First-principles data

[r2SCAN meta-GGA] ReB2-type RuB2 [P63/mmc, #194]: E_f = -0.30 eV/atom
[r2SCAN meta-GGA] WSI [F-43m, #216]: hull distance = 76 meV per atom, cohesive energy E_c = 4.57 eV/atom, crystal density = 8.00 g cm⁻³, formation energy per atom including spin-orbit coupling = -0.477 eV/atom
[r2SCAN+rVV10] C12H11F3N6 [P-1]: number of electrons in occupied 2p states per C atom = 2.6, VBM-referenced center of mass of the occupied C 2p partial DOS = -4.90 eV, number of electrons in occupied 1s states per H atom = 0.7, VBM-referenced center of mass of the occupied H 1s partial DOS = -5.20 eV, number of electrons in occupied 2p states per N atom = 3.4, VBM-referenced center of mass of the occupied N 2p partial DOS = -3.60 eV
[r2SCAN meta-GGA] Sr2RhPtAl4 [Amm2, #38]: C44 = 25.2 GPa, C55 = 29.6 GPa, C66 = 64.6 GPa
[r2SCAN+rVV10] RaGdCuSe3 [Cmcm, #63]: electron effective mass = 0.58 mₑ
[r2SCAN meta-GGA] ordered Rb0.25Na0.75Li3SiO4 [I4/m, #87]: number of electrons in occupied 4p states per Rb atom = 5.9, VBM-referenced center of mass of the occupied Rb 4p partial DOS = -9.25 eV, number of electrons in occupied 3p states per Si atom = 0.9, VBM-referenced center of mass of the occupied Si 3p partial DOS = -3.47 eV, number of electrons in occupied 2p states per O atom = 5.3, VBM-referenced center of mass of the occupied O 2p partial DOS = -1.87 eV
[r2SCAN meta-GGA] PbZrO3 [I4/mcm, #140]: number of electrons in occupied 6s states per Pb atom = 1.9, VBM-referenced center of mass of the occupied Pb 6s partial DOS = -5.93 eV, number of electrons in occupied 6p states per Pb atom = 0.9, VBM-referenced center of mass of the occupied Pb 6p partial DOS = -3.20 eV, number of electrons in occupied 4d states per Zr atom = 1.8, VBM-referenced center of mass of the occupied Zr 4d partial DOS = -3.41 eV
[r2SCAN + SOC] RbNbSi3O9 [P-6c2, #188]: spin splitting of the valence band = 0.00 meV, conduction band spin-splitting energy = 9 meV, conduction-band spin-splitting constant α = 0.06 eV Å
[r2SCAN+rVV10] BaBiAs2 [C2/m, #12]: bulk-to-shear modulus ratio = 1.63, longitudinal elastic wave velocity (v_l) = 3.13 km s⁻¹, shear sound velocity = 1.82 km s⁻¹, average elastic wave velocity v_m = 2.02 km s⁻¹, Debye temperature = 192 K, minimum phonon thermal conductivity = 0.39 W/m·K
[r2SCAN+rVV10] Ba4In2Se2S5 [P4/mbm, #127]: VB1–VB2 splitting = 0.00 eV
[HSE06 hybrid DFT] K3IrF7 [Cm, #8]: calculated band gap = 2.27 eV
[r2SCAN meta-GGA] Ni3PtGe4 [Pm]: interband contribution to ε_2 at 3 eV = 15, interband contribution to ε_2 at 5 eV = 12
[r2SCAN+rVV10] Na2PbBr4 [Cmmm, #65]: average Na Bader charge = 0.88 e, average Pb Bader charge = 1.16 e, average Br Bader charge = -0.73 e
[r2SCAN meta-GGA] Sr7Ca [Fm-3m]: real dielectric function ε_1(633 nm) = -8.9, imaginary part of the relative permittivity at 633 nm = 5.8
[r2SCAN+U] BaLa3Cr3TiO12 [Pmmm, #47]: first-order pressure coefficient of the electronic gap = -6.5 meV/GPa, calculated dE_g/d ln V = 1.26 eV, logarithmic volume derivative of the magnetic moment = 0.23, B = 194 GPa
[r2SCAN shifted to the HSE06 gap] BaAlF5 [P21/c, #14]: E_onset (direct absorption, α = 1/μm) = 9.97 eV, calculated absorption onset relative to the band gap = 0.29 eV, E_onset (direct absorption, α = 10/μm) = 10.81 eV, direct optical absorption coefficient α at λ = 589 nm = 0.00 per μm, limiting efficiency of a 0.5-micrometre-thick solar cell based on the direct absorption spectrum = 0.0 %